DFT results

compound	symmetry	theory	result
Ba4PNI2	P2/m	r2SCAN+rVV10	E(VB) − E(VB−1) 0.06 eV
C13H8I2O	Ccc2	r2SCAN+rVV10	d_NN(C–H) 1.08 Å; d_NN(C–O) 1.23 Å; smallest carbon–carbon separation d_min 1.39 Å; d_NN(C–I) 2.10 Å
Cr3Se4	P-3m1	r2SCAN+rVV10	400–700 nm absorption cross section per volume of a sphere in water in the small-particle limit 14 μm²/μm³; 700–1350 nm absorption cross section per volume of a sphere in water in the small-particle limit 6.4 μm²/μm³
InPt2Ce	P63/mmc	r2SCAN	electronic DOS at the Fermi energy 1.14 per eV per atom
BaBSe3	P21/c	r2SCAN+rVV10 shifted to the HSE06 gap	refractive index at 589 nm nearly normal to the ab plane 2.48; n(589 nm) at 4° from the a axis 2.61; index of refraction along b at a wavelength of 589 nm 3.75
U2Co2Sn	P4/mbm	r2SCAN	magnetization 0.37 T; spin polarisation at the Fermi level 26 %
ordered LiGe0.5Si0.5S2	Pmn21	r2SCAN	electron DOS mass m_de 0.56 m0; CB effective density of states at 300 K 1e+19 per cm³; splitting between the lowest and second-lowest conduction bands 0.94 eV; valence-band hole effective mass 0.45 m0; valence band DOS mass 2.4 m0; VB effective density of states at 300 K 9.3e+19 per cm³
Ir2MgO6	P321	r2SCAN	volume per atom 10.2 Å^3/atom
ordered Mg0.5Hg0.5Se	P3m1	r2SCAN+rVV10	magnesium electric field gradient (V_zz) 1.09 ×10²¹ V/m²; EFG asymmetry parameter η at the Mg site 0.00; modulus of the magnesium nuclear quadrupole coupling e²Qq/h 5.26 MHz; frequency of the uppermost Mg NQR line 1.58 MHz
RhZr3Hf2	Cmmm	r2SCAN	unscreened plasma energy of the conduction electrons 3.93 eV; lowest bare plasma energy over all polarisations 3.05 eV; lowest plasmon frequency 16.63 eV; −ε_1/ε_2 at 633 nm 0.27; solar-weighted absorptance of an optically thick sample 37 %; visible light transmittance of a 10 nm film 24 %
AlPt8La3	R3m	r2SCAN	La 5d electron count per atom (filled states) 2.2; mean energy of the filled lanthanum 5d states measured from the Fermi level -3.43 eV; La 4f electron count per atom (filled states) 0.2; mean energy of the filled lanthanum 4f states measured from the Fermi level -2.57 eV; Pt 5d electron count per atom (filled states) 8.9; mean energy of the filled platinum 5d states measured from the Fermi level -3.52 eV
In2Y2La	Cmcm	r2SCAN	ρλ product along the least favorable axis 74.8 ×10⁻¹⁶ Ω m²